Calculated properties

revTPSS run on MgBC [P6̄m2] finished: D(E) averaged from about 0.4 eV below to about 0.4 eV above E_F = 0.165 states/eV per atom
DFT-PBEsol run on Hf4CN3 [R-3m], O substituting for N (site 1 of 2), 1 in 12 finished: D(E) averaged from about 0.4 eV below to about 0.4 eV above E_F = 0.253 states/eV per atom
AM05 run on Sn2Si3C4Ge [Cm], neutral Ge-on-Si antisite (site 2 of 3), 30-atom cell finished: D(E) averaged from about 0.4 eV below to about 0.4 eV above E_F = 0.159 states/eV per atom
DFT-PBEsol run on Nb₅CN₄ [I4/m], neutral O at an interstitial site, 30-atom cell finished: D(E) averaged from about 0.4 eV below to about 0.4 eV above E_F = 0.381 states/eV per atom
vdW-DF-C09 run on LaB₄C₂ [Amm2] (remark: doubtful) finished: D(E) averaged from about 0.4 eV below to about 0.4 eV above E_F = 0.206 states/eV per atom
DFT-PBE run on HfTi2N3 [I4/mmm] finished: D(E) averaged from about 0.4 eV below to about 0.4 eV above E_F = 0.397 states/eV per atom
PW91 run on ZrTaC₂ [R3̄m] finished: D(E) averaged from about 0.4 eV below to about 0.4 eV above E_F = 0.283 states/eV per atom
DFT-PBE run on Sn3GeTe2S2Se4, sheet finished: D(E) averaged from about 0.4 eV below to about 0.4 eV above E_F = 0.233 states/eV per atom
optB88-vdW run on C15 ZrFe2 [Fd-3m] finished: D(E) averaged from about 0.4 eV below to about 0.4 eV above E_F = 1.034 states/eV per atom, spin polarization ratio near the Fermi energy = -17.15 %, largest atomic spin magnetic moment = 1.640 μB [expt.: ordered moment 1.56 μB (MgCu2 type, for Fe)]
DFT-PBEsol run on Zr₂VWS₈, isolated sheet (remark: not the ground state) finished: D(E) averaged from about 0.4 eV below to about 0.4 eV above E_F = 0.517 states/eV per atom, spin polarization ratio near the Fermi energy = 27.40 %, average two-dimensional elastic modulus E_2D = 76.49 N/m, E_mix (reference: ZrVS₄ and ZrWS₄ sheets of the same type) = -4.808 meV atom⁻¹
DFT-PBEsol run on TaNb2N3 [Amm2] finished: D(E) averaged from about 0.4 eV below to about 0.4 eV above E_F = 0.108 states/eV per atom
r2SCAN+D3(BJ) run on KBi2 [I41/amd] (remark: doubtful) finished: D(E) averaged from about 0.4 eV below to about 0.4 eV above E_F = 0.426 states/eV per atom
DFT-r2SCAN run on Hf [Cmcm], under +0.75% of biaxial strain in the (10-10) plane finished: D(E) averaged from about 0.4 eV below to about 0.4 eV above E_F = 0.765 states/eV per atom
DFT-r2SCAN run on ThCr2Si2 [I4/mmm], neutral Th interstitial, 25-atom cell finished: D(E) averaged from about 0.4 eV below to about 0.4 eV above E_F = 0.671 states/eV per atom, total spin moment per cell = 0.000 μB, largest atomic spin magnetic moment = 1.839 μB
DFT-r2SCAN run on Ga2AsSb [P3m1], S substituting for As, 25% S finished: D(E) averaged from about 0.4 eV below to about 0.4 eV above E_F = 0.192 states/eV per atom
DFT-PBE run on Laves phase CsBi2 [Fd-3m], Cd substituting for Bi, 1 in 16 (remark: doubtful) finished: D(E) averaged from about 0.4 eV below to about 0.4 eV above E_F = 0.394 states/eV per atom